DFT results

WMoC (space group No. 119), uniaxial strain ε = +0.8% along [110]; GGA-PBEsol; mean density of states in a window of roughly ±0.2 eV centred on E_F: 0.411 states/eV per atom; E_strained − E_unstrained: 1.080 meV per atom; stress along the uniaxial loading direction (positive for tension): 3.584 GPa
A15 vanadium-gallium (space group No. 223), uniaxial strain ε = +0.75% along [001]; GGA-PBE; mean density of states in a window of roughly ±0.2 eV centred on E_F: 1.830 states/eV per atom; electron spin polarization in an energy window around E_F: -4.26 %; max. atomic spin moment m_s: 0.181 Bohr magnetons; E_strained − E_unstrained: 0.432 meV per atom; stress along the uniaxial loading direction (positive for tension): 1.166 GPa
Co2FeIn (space group No. 123); MACE-MPA-0 (machine-learned potential); formation energy: 0.06 eV atom⁻¹
HSbTe3 (space group R-3); vdW-DF-cx; atomic volume: 26.1 Å³/atom